Simulation summary

* Ti2AlC MAX phase [P63/mmc, #194], Cr_{Al}, site fraction 1/8: PET-OMat-S (machine-learned potential) substitution energy 2.0 eV
* SrInAlGe2 [P3m1, #156], (11-20) surface plane, 4.4 Å thin film: r²SCAN calculated band gap 0.6 eV